Computed values

Task: estimate the r2SCAN and r2SCAN+rVV10 result for GeS2Se2Sr2 (Ama2) (remark: signs depend on the cell's orientation).
Answer: electronic contribution to the electro-optic coefficient r13 -2.28 pm/V, electronic contribution to the electro-optic coefficient r42 2.47 pm/V, electronic contribution to the electro-optic coefficient r51 -2.28 pm/V, electronic contribution to the electro-optic coefficient r23 2.74 pm/V and electronic contribution to the electro-optic coefficient r33 0.83 pm/V

Q: What does r2SCAN+U and HSE06 give for Ca4Mn2O7 (Cmce)?
A: The maximum polar-mode LO frequency ωLO is 812 cm⁻¹.

Q: What does HSE06 give for CsNaS (P4/nmm)?
A: The electronic contribution to the dielectric constant is 3.55, the real part of the refractive index is 1.88, the double refraction is 0.007, the sub-bandgap reflectance is 0.094 and the electronic polarizability is 9.71 Å³ per formula unit.

Task: estimate the r2SCAN + SOC result for In2Te5 (C2/m) (remark: The undoped crystal's own electrons and holes change the coefficient by 10 μV/K or more up to 10¹⁹ per cm³ at 900 K, and the second set's often at heavier doping and lower temperature too. Those values hang on the gap, and on giving electrons and holes the same relaxation time. r2SCAN usually makes a gap too narrow. HSE06 gives these bands a gap of 1.07 eV).
Answer: intrinsic carrier density at 600 K 2.2e+16 cm⁻³ and intrinsic carrier density at 900 K 7.1e+17 cm⁻³